DFT results

Calculations on PbB4O7 [Pmn21] with r²SCAN yield an n-type DOS effective mass of 0.65 m_e, a N_c at room temperature of 1.3e+19 cm⁻³, an energy offset of the second conduction band from the first of 0.79 eV, a hole effective mass m_h* of 1.9 m_e, a m_dh* of 1.9 m_e and an effective density of states for holes at room temperature of 6.7e+19 cm⁻³. Calculations on Rb7O2BrCl2 [Imm2] with r²SCAN+rVV10 yield an n-type DOS effective mass of 0.45 m_e, a N_c at room temperature of 7.5e+18 cm⁻³, an energy offset of the second conduction band from the first of 0.81 eV, a hole effective mass m_h* of 5.1 m_e, a m_dh* of 5.5 m_e and an effective density of states for holes at room temperature of 3.2e+20 cm⁻³. With r²SCAN+rVV10, we obtain for C11H11F3N2O3S [P-1] an n-type DOS effective mass of 7.4 m_e, a N_c at room temperature of 5.1e+20 cm⁻³, an energy offset of the second conduction band from the first of 0.22 eV, a hole effective mass m_h* of 31 m_e, a m_dh* of 17 m_e and an effective density of states for holes at room temperature of 1.8e+21 cm⁻³. Calculations on C20H14Co [P-1] with r²SCAN+rVV10 yield an n-type DOS effective mass of 6.6 m_e, a N_c at room temperature of 4.3e+20 cm⁻³, a CB1–CB2 separation within the CBM spin channel of 0.01 eV, a m_dh* of 18 m_e, an effective density of states for holes at room temperature of 1.9e+21 cm⁻³ and a ΔE to next VB (same spin) of 0.00 eV. Calculations on Bi2In4S9 [P21/m] with r²SCAN+rVV10 yield an n-type DOS effective mass of 0.65 m_e, a N_c at room temperature of 1.3e+19 cm⁻³, an energy offset of the second conduction band from the first of 0.11 eV, a hole effective mass m_h* of 1.8 m_e, a m_dh* of 3.1 m_e and an effective density of states for holes at room temperature of 1.4e+20 cm⁻³. With r²SCAN+rVV10, we obtain for K4Os2OCl10 [I4/mmm] an n-type DOS effective mass of 16 m_e, a N_c at room temperature of 1.7e+21 cm⁻³, an energy offset of the second conduction band from the first of 0.00 eV, a hole effective mass m_h* of 2.4 m_e, a m_dh* of 5.6 m_e and an effective density of states for holes at room temperature of 3.3e+20 cm⁻³. Calculations on Fr2NaRh3F12 [R-3m] with r²SCAN yield an n-type DOS effective mass of 13 m_e, a N_c at room temperature of 1.1e+21 cm⁻³, an energy offset of the second conduction band from the first of 0.00 eV, a hole effective mass m_h* of 8.4 m_e, a m_dh* of 24 m_e and an effective density of states for holes at room temperature of 2.9e+21 cm⁻³. With r²SCAN, we obtain for SmAgS2 [P43212] an n-type DOS effective mass of 1.1 m_e, a N_c at room temperature of 2.7e+19 cm⁻³, an energy offset of the second conduction band from the first of 0.00 eV, a hole effective mass m_h* of 1.5 m_e, a m_dh* of 2.8 m_e and an effective density of states for holes at room temperature of 1.2e+20 cm⁻³. Calculations on K10Se4S [I4/m] with r²SCAN+rVV10 yield an n-type DOS effective mass of 0.34 m_e, a N_c at room temperature of 5e+18 cm⁻³, an energy offset of the second conduction band from the first of 1.10 eV, a hole effective mass m_h* of 40 m_e, a m_dh* of 39 m_e and an effective density of states for holes at room temperature of 6.1e+21 cm⁻³. Calculations on cubic double perovskite Sr2MnWO6 with r²SCAN+U yield an n-type DOS effective mass of 5.7 m_e, a N_c at room temperature of 3.4e+20 cm⁻³, a CB1–CB2 separation within the CBM spin channel of 0.08 eV, a hole effective mass m_h* of 9.7 m_e, a m_dh* of 16 m_e and an effective density of states for holes at room temperature of 1.6e+21 cm⁻³. Calculations on K2NaFeH6 [C2/c] with r²SCAN yield an n-type DOS effective mass of 3.5 m_e, a N_c at room temperature of 1.6e+20 cm⁻³, a CB1–CB2 separation within the CBM spin channel of 0.00 eV, a m_dh* of 32 m_e, an effective density of states for holes at room temperature of 4.5e+21 cm⁻³ and a ΔE to next VB (same spin) of 0.00 eV. With r²SCAN+U, we obtain for BaNiIrO6 [P312] an n-type DOS effective mass of 6.8 m_e, a N_c at room temperature of 4.4e+20 cm⁻³, a CB1–CB2 separation within the CBM spin channel of 0.02 eV, a hole effective mass m_h* of 16 m_e, a m_dh* of 14 m_e and an effective density of states for holes at room temperature of 1.3e+21 cm⁻³.